Compound & Space group & Functional & Bulk elastic modulus [GPa] \\
\hline
TaCu3 & P4/mmm & GGA-PBEsol & 176 \\
Co₃Fe₄Ni & Im3̄m, No. 229 & r2SCAN meta-GGA & 197 \\
BiO₄Sc & Cmmm, No. 65 & r2SCAN meta-GGA & 166 \\
Ge₂NiO₇Ti & P1, No. 1 & r2SCAN+U & 112 \\